DFT results

Al8Fe9Sc2 (space group R-3m) by r2SCAN meta-GGA => number of 3d electrons per scandium atom in filled states 1.9, occupied Sc 3d band center relative to the Fermi level -1.83 eV, number of 3d electrons per iron atom in filled states 6.8, occupied Fe 3d band center relative to the Fermi level -2.33 eV, number of 3p electrons per aluminum atom in filled states 2.4, occupied Al 3p band center relative to the Fermi level -3.36 eV
GaNiO4Sc (space group Imma) by r²SCAN+U => number of 3d electrons per nickel atom in filled states 8.2, normalized first moment of the occupied Ni 3d projected density of states about the VBM -2.77 eV, number of 3d electrons per scandium atom in filled states 1.2, normalized first moment of the occupied Sc 3d projected density of states about the VBM -3.55 eV, number of 4s electrons per gallium atom in filled states 0.5, normalized first moment of the occupied Ga 4s projected density of states about the VBM -6.23 eV